DFT results

Formula, Space group, Case, Functional, Result
hexagonal CoNiP, "P-62m, #189", -, r²SCAN, formation energy -0.4 eV per atom
ZrSn3Te8, "R-3m, #166", -, MS-B86bl, density of states within about 0.4 eV of the Fermi level 0.589 states/eV per atom
SnMoTe4, "Pmmn, #59", -, r²SCAN+rVV10, density of states within about 0.4 eV of the Fermi level 0.545 states/eV per atom
Li2Tl2STe3, "C2, #5", -1% equibiaxial strain in (001), PBEsol, computed band gap 0.6 eV